BaVS₃ (#20), (110) surface plane, 17.2 Å thick film by DFT (PBEsol) -> E_vac − E_F 3.4 eV
Zr₂TaSe₆ (#148), sheet, N = 2 layers by r²SCAN+rVV10+SOC -> E_vac − E_F 5.1 eV
Ti₄In₂C (#141), (001) surface plane, 6.4 Å thick film by r2SCAN meta-GGA -> E_vac − E_F 4.0 eV
MgZrRhIn (F-43m), (110) surface, 9.3 Å film by LDA+SOC -> E_vac − E_F 4.0 eV
SnGe₃ (#148), (112̄0) surface plane, 15.5 Å thick film by DFT (PBEsol) -> E_vac − E_F 4.5 eV
Fe₂Pt₃Ni (#123), (101) surface plane, 10.4 Å thick film by r2SCAN meta-GGA -> E_vac − E_F 4.6 eV
SrMgAu₂Ge₂ (#164), (112̄0) surface plane, 8.9 Å thick film by r2SCAN meta-GGA -> E_vac − E_F 3.9 eV
KAu₃Sn₃ (#59), (001) surface plane, 9.3 Å thick film by r2SCAN meta-GGA -> E_vac − E_F 4.3 eV
NaRhSe₂ (#166), (112̄0) surface plane, 5.7 Å thick film by TM -> E_vac − E_F 4.2 eV
LaPtGeSi (#11), (010) surface plane, 13.0 Å thick film by HSE06 hybrid DFT -> E_vac − E_F 3.9 eV
BaAu₂BiSb (#129), (100) surface plane, 9.9 Å thick film by r2SCAN meta-GGA -> E_vac − E_F 3.7 eV
CaCu₂Si (#166), (112̄0) surface plane, 6.1 Å thick film by r2SCAN meta-GGA -> E_vac − E_F 4.1 eV
EuHgPb (#186), (101̄0) surface plane, 12.9 Å thick film by HSEsol -> E_vac − E_F 4.2 eV
NbRh (#51), (001) surface plane, 14.4 Å thick film by HSE06 hybrid DFT -> E_vac − E_F 4.4 eV
TiW2 (I4/mmm), (001) surface, 9.5 Å film by MVS -> E_vac − E_F 4.0 eV
BaCaAu2As2 (P-3m1), (11-20) surface, 11.1 Å film by DFT-LDA -> E_vac − E_F 3.7 eV
Sc2PdCu2, (110) film, about 12 Å thick (on the ordered crystal's own axes), with Au for the outermost Cu by r2SCAN meta-GGA -> E_vac − E_F 3.9 eV
Ag₂PdO₂ (#71), (010) surface plane, 9.0 Å thick film by DFT-LDA -> E_vac − E_F 5.3 eV
TaAu (#123), (101) surface plane, 11.8 Å thick film by HSE06 hybrid DFT -> E_vac − E_F 4.7 eV
TiGe (Cmcm), (001) surface, 9.2 Å film by HSE06 hybrid DFT -> E_vac − E_F 3.9 eV
IrCu₃Al₆ (#156), (112̄0) surface plane, 6.2 Å thick film by DFT (PBEsol) -> E_vac − E_F 4.6 eV
Sr3RhN3 (P63/m), (0001) surface, 13.1 Å film by DFT (PBEsol) -> E_vac − E_F 2.9 eV
YScAg4 (Cmmm), (100) surface, 10.2 Å film by HISS -> E_vac − E_F 3.8 eV
Sr₂Sn₂Bi (#65), (110) surface plane, 13.1 Å thick film by vdW-DF -> E_vac − E_F 2.7 eV
Ta₅Ru, (010) film, approximately 14 Å thick, {110} in cubic notation, with niobium replacing the outermost tantalum by r2SCAN meta-GGA -> E_vac − E_F 4.6 eV
Ti₂V₄W₃ (#164), (101̄0) surface plane, 11.3 Å thick film by HSE06 hybrid DFT -> E_vac − E_F 3.8 eV
VCoNi₂Si₅ (#44), (100) surface plane, 3.8 Å thick film by DFT-LDA (remark: doubtful) -> E_vac − E_F 4.7 eV
Ba₂VO₄ (#139), (001) surface plane, 13.3 Å thick film by DFT (PBEsol) -> E_vac − E_F 1.2 eV
Ti₃Ru₄Al, (100) film, roughly 9 Å in thickness, corresponding to a {110} face of the cubic parent by DFT-LDA -> E_vac − E_F 4.5 eV
La₂Cu₃Ga₆ (#189), (101̄0) surface plane, 6.6 Å thick film by DFT (PBEsol) -> E_vac − E_F 3.4 eV
hexagonal Fe₃Ge, (101̄1) surface plane, 6.0 Å thick film by r2SCAN meta-GGA (remark: doubtful) -> E_vac − E_F 4.0 eV
CaRuCoSi₂ (#119), (100) surface plane, 12.0 Å thick film by r2SCAN meta-GGA -> E_vac − E_F 4.2 eV